Computed values

compound  space group  functional  near-Fermi-level density of states (DOS, window half-width ≈ 0.4 eV) [states/eV per atom]
H7 Hf4 O1  P-43m  DFT (PBE)  0.290